| Crystal | Case | Theory | Remark | Areal density of contacts from the film's Zr to the electrode's W [per nm²] | Shortest length of contacts from the film's Zr to the electrode's W [Å] | Mean length of contacts from the film's Zr to the electrode's W [Å] |
|---|---|---|---|---|---|---|
| ferroelectric o-phase (Pca21) ZrO2 (001) layer between two grounded W (110) contacts | 8 cation planes thick, bcc W strained to fit the film, abrupt single-domain model, polarization counted from cubic fluorite, with 1/2 H added for each outermost cation at its top interface, polarized toward the top interface, at the interface that the polarization points toward | r²SCAN+rVV10 | not checked against measurements | 27.5 | 2.85 | 3.27 |